DFT results

r2SCAN run on Fe₂Co₄AlSi in P4/nmm finished: magnetic moment = 1.38 μB per atom; vs lab value: Co2FeAl0.5Si0.5 (alloy, Heusler, Fm-3m): saturation moment per atom = 1.38 μB (epitaxial film, SQUID magnetometry)